Calculated properties

Calculations on a metal with a share of the trapped electrons at an O vacancy (charge 0) in amorphous oxide of In and Ga in the atomic ratio 2:1 with LAK ΔSCF on r2SCAN geometries (remark: not checked against measurements; a learned potential made the glass; some sites may ionize in a larger cell; some sites aren't minima in HSE06; some sites include a lasting rearrangement of the glass) yield a mean In 3d core-level binding-energy shift over 40 In sites (relative to the In mean in the defect-free film) of -0.34 eV, a minimum In 3d core-level binding-energy shift over 40 In sites (relative to the In mean in the defect-free film) of -0.88 eV, an In 3d BE shift vs. the defect-free film's In mean (highest of 40 sites occupied by In) of 0.11 eV, an In 3d binding energy shift scatter (1σ, 40 sites where the selected atom is In) of 0.26 eV, an average In 3d binding energy shift of the 5 In atoms coordinated by 3 O, with respect to the In average in the defect-free film of -0.26 eV and an average In 3d binding energy shift of the 16 In atoms coordinated by 4 O, with respect to the In average in the defect-free film of -0.38 eV.
With r²SCAN, we obtain for N on O's site with added H near the interface of amorphous Al2O3 on β-Ga2O3(-201) (1.1 Å into the β-Ga2O3 from interface 1) (remark: one site in one model; this method missed its lab check) a N–H separation at charge state 0 of 1.022 Å, a harmonic ν(N-H) at charge state 0 of 3305 cm-1, an anharmonic N-H stretch wavenumber, charge state 0 of 3089 cm-1, a harmonic N-D stretching-mode wavenumber in the 0 charge state of 2415 cm-1 and an anharmonic stretch wavenumber of the N-D bond, charge 0 of 2300 cm-1.
Calculations on the Zr–In complex (Zr<sub>Hf</sub>–In<sub>Hf</sub>) in monoclinic HfO<sub>2</sub> (P2<sub>1</sub>/c) (charge 0, spin 1/2, about C1 symmetry, nucleus: O with 3 Hf at 2.09 to 2.15 Å and 1 O at 2.33 Å, 2.33 Å from the atom with the most spin) with HSE06 yield a smallest-magnitude principal value of the ¹⁷O hyperfine tensor of 1.89 MHz, a ¹⁷O principal hyperfine coupling constant (middle by magnitude) of 2.77 MHz, a ¹⁷O principal hyperfine coupling constant (largest in magnitude) of -144 MHz and an A<sub>iso</sub>^core(¹⁷O) of 41.5 MHz.
Calculations on the ligand transfer F* + SiCl(CH3)3 → Cl* + SiF(CH3)3, which hands Cl to a top Zr atom (originally bonded to 5 F and 3 O) on fluorine-terminated m-ZrO<sub>2</sub>(-111) with a F surface density of 18.0 nm⁻² (1.33 nm² cell) with transition-state theory on HSE06-D3(BJ)//r2SCAN+rVV10 (remark: r2SCAN+rVV10 missed its lab check on barriers; a lower path may exist; the products lie above the transition state; the starting site has a lower form; the surface is metastable, as it has a lower form) yield a log10 of the gas-surface reaction rate per open site in s⁻¹ at 1 Torr and 150 °C, gas phase as the initial state of -6.1, a log10 of the gas-surface reaction rate per open site in s⁻¹ at 1 Torr and 250 °C, gas phase as the initial state of -5.0, a log10 of the gas-surface reaction rate per open site in s⁻¹ at 1 Torr and 350 °C, gas phase as the initial state of -4.1, a log10(k/s⁻¹) from the adsorbed state at 150 °C of -2.2, a log10(k/s⁻¹) from the adsorbed state at 250 °C of 0.3 and a log10(k/s⁻¹) from the adsorbed state at 350 °C of 2.1.
Calculations on the bcc Mo Σ13(431)[-111] symmetric tilt GB with Ni solute (substituting for Mo, 0.99 solute atoms per nm²) with r²SCAN yield a minimum Ni-Mo distance of 2.43 Å, a Bader charge of the Ni solute of -0.70 e and a dilation normal to the GB plane relative to the clean GB of -0.06 Å.
Calculations on W on Ga's site in zinc-blende GaAs (F-43m) (charge -1, atom: W with 4 As at 2.42 to 2.43 Å, part of the defect) with r2SCAN ΔSCF (remark: such values missed their lab check, which had only other elements; one k-point can split like atoms by about 0.3 eV) yield a W 4f XPS chemical shift vs. interstitial W (q = 0) of -0.32 eV, a W 4f BE shift due to initial-state effects, relative to the W_i defect at q = 0 of -0.33 eV and a final-state contribution to the W 4f core-level shift relative to interstitial W in charge state 0 of 0.01 eV.
With LAK on r2SCAN geometries, we obtain for a Zn atom (bonded to 4 O; 3.99 Å from the defect) at an O vacancy (charge +2; the missing O was bonded to 1 Ga and 3 Zn; nearest metals Zn at 2.3 Å, Zn at 2.4 Å, Zn at 2.5 Å, Ga at 3.1 Å and Zn at 3.4 Å) in amorphous oxide of Ga and Zn in the atomic ratio 1:5 (remark: such values missed their lab check; a learned potential made the glass; includes a lasting rearrangement of the glass) a ⁶⁷Zn NQCC (C_Q) of -15.5 MHz.
With BEEF-vdW + harmonic transition-state theory on rescaled rev-vdW-DF2 geometries and vibrations, we obtain for diffusion of subsurface B toward the Ru(10-11) surface (1.5 B atoms/nm², from its most stable site 2.15 to 4.3 Å deep to that up to 2.15 Å deep) (remark: not checked against measurements) a base-10 logarithm of the rate constant in s⁻¹ at 200 °C of -3.5, a base-10 logarithm of the rate constant in s⁻¹ at 300 °C of -0.6 and a base-10 logarithm of the rate constant in s⁻¹ at 400 °C of 1.4.
With DLPNO-CCSD(T)/CBS//B3LYP-D4 plus ωB97M-V/SMD solvation, we obtain for the breaking of the Si-C bond by H2O attack on Si(OH)<sub>3</sub>-CH<sub>3</sub> (a molecular model of low-k organosilicate) in aqueous media (1 further explicit water, in pure water, direct path with no adduct) (remark: this method missed its lab check) a ΔG‡(25 °C, largest rise from reactants or any earlier minimum) of 215.6 kJ mol⁻¹ and a log10 of the per-bond transition state theory rate in s⁻¹ at 25 °C in pure H2O of -25.0.
Calculations on a Ga atom (bonded to 5 O; 3.08 Å from the defect) at interstitial H (charge -1; as H on metal; nearest metals Ga at 1.6 Å, Ga at 2.6 Å, Ga at 2.7 Å, Ga at 2.8 Å and Zn at 2.9 Å) in amorphous oxide of Ga and Zn in the atomic ratio 5:1 with HSE06 on r2SCAN geometries (remark: such values missed their lab check; a learned potential made the glass; usually not the lowest form at this charge; the sign means little, as η is near 1) yield a ⁷¹Ga quadrupole coupling constant (C_Q) of -16.5 MHz.
Calculations on the etch step (*Ge)SiHF2 → *GeH + SiF2(g) (SiF2 leaving) on Ge(111), with one H on each top Ge atom (1.25 nm² cell) with HSE06-D3(BJ)//r2SCAN+rVV10 with a CCSD(T) cluster correction (remark: r2SCAN+rVV10 missed its lab check on barriers) yield a ΔE‡ of 2.65 eV.
Calculations on interstitial Ag in ferroelectric LiNbO3 (R3c) (with the pure elements as reservoirs) with rev-vdW-DF2 with HSE06 band edges (remark: a lower state may be missing; the guest may have taken a host atom's site; not checked against measurements) yield a formation energy with the Fermi level at midgap of 1.90 eV and a favored charge state for the Fermi level at the gap center of 1 e.